First-principles data

The neutral Cu vacancy (VCu) (site 2 of 3) in Ag₄Cu₃ [I4mm, no. 107] (Ag-rich environment, 35 atoms per supercell) was studied in HSE06 (remark: doubtful: it includes the strain energy of another functional's geometry), where its ΔEf equals 0.62 eV.
Within r2SCAN, the neutral Ga vacancy (VGa) (site 3 of 3) in La₂Ir₃AgGa₄ [P4̄m2, no. 115] (30 atoms per supercell, pure elements as reference) is found to have a ΔEf of 1.58 eV.
The neutral O vacancy (VO) (2-fold site) in PbTi₂O₅ [Pmmn, no. 59] (32 atoms per supercell, pure elements as reference) was studied in LDA (remark: doubtful: it includes the strain energy of another functional's geometry), where its ΔEf equals 5.85 eV.
The neutral Au vacancy (VAu) (site 3 of 3) in Sr₂Au₄AgZn₃ [P4̄m2, no. 115] (30 atoms per supercell, pure elements as reference) was studied in TM (remark: doubtful: it includes the strain energy of another functional's geometry), where its ΔEf equals 0.75 eV.